Computed values

Calculations on the v_{Ga}-Si_{In} associate in CuAu-type In0.5Ga0.5As (In and Ga in alternate (001) planes (the real alloy is mostly random), charge -2, C1 symmetry, local vibrational mode: the 3rd highest of 3) with r²SCAN yield a fractional contribution of the defect's silicon atom to the kinetic energy of the mode of 0.82, a normalized kinetic energy distribution (KED) weight in the mode for a neighboring As atom 2.45 Å away from the defect's Si of 0.09, a normalized kinetic energy distribution (KED) weight in the mode for a neighboring As atom 2.44 Å away from the defect's Si of 0.04 and an angle between the c axis and the displacement of the defect Si atom of 53 degrees.